{"compound": "amorphous HfO2 with 6.7 OH per nm²", "system": "reaction O-H* + RuCp2 → O-Ru(C5H5)* + CpH (RuCp2 = bis(cyclopentadienyl)ruthenium), 1.19 nm² cell", "method": "r2SCAN+rVV10", "remark": "one patch of a glass that a learned potential made", "d(Ru–O) of the new bond in the product [Å]": 2.13}
{"compound": "a-TiO2 with an OH site density of 4.1 sites/nm²", "system": "reaction Ru(tmm)(CO)3 → Ru(tmm)(CO)2* + CO (Ru(tmm)(CO)3 = tricarbonyl(trimethylenemethane)ruthenium), cell footprint 1.46 nm²", "method": "r2SCAN+rVV10", "remark": "one patch of a glass that a learned potential made", "d(Ru–O) of the new bond in the product [Å]": 2.28}
{"compound": "a-Al2O3 with an OH site density of 7.2 sites/nm²", "system": "reaction Ru(dmbd)(CO)3 → Ru(dmbd)(CO)2* + CO (Ru(dmbd)(CO)3 = tricarbonyl(2,3-dimethylbutadiene)ruthenium), cell footprint 1.11 nm²", "method": "r2SCAN+rVV10", "remark": "one patch of a glass that a learned potential made; the slab has a lower form", "d(Ru–O) of the new bond in the product [Å]": 2.22}
{"compound": "β-Si3N4(0001) with 6.0 OH/nm² and 6.0 NH/nm²", "system": "reaction RuCpEt(CO)2 → Ru(C5H5)Et(CO)* + CO (RuCpEt(CO)2 = dicarbonyl(cyclopentadienyl)(ethyl)ruthenium), cell footprint 1.50 nm²", "method": "r2SCAN+rVV10", "remark": "the slab has a lower form", "d(Ru–O) of the new bond in the product [Å]": 2.20}
{"compound": "amorphous SiO2 with a methylated surface, used as a model of SiOCH, having 2.8 Si-CH3 and 1.4 OH per square nanometer", "system": "reaction O-H* + Ru(dmpd)2 → O-Ru(dmpd)* + Hdmpd (Ru(dmpd)2 = bis(2,4-dimethylpentadienyl)ruthenium), cell footprint 1.45 nm²", "method": "r2SCAN+rVV10", "remark": "one patch of a glass that a learned potential made; the slab may have a lower form", "d(Ru–O) of the new bond in the product [Å]": 1.93}
{"compound": "a-Ta2O5 with an OH site density of 4.7 sites/nm²", "system": "reaction Ru(C6H6)(chd) → Ru(C6H6)* + chd (Ru(C6H6)(chd) = (benzene)(1,3-cyclohexadiene)ruthenium), cell footprint 1.27 nm²", "method": "r2SCAN+rVV10", "remark": "one patch of a glass that a learned potential made; the slab has a lower form", "d(Ru–O) of the new bond in the product [Å]": 2.18}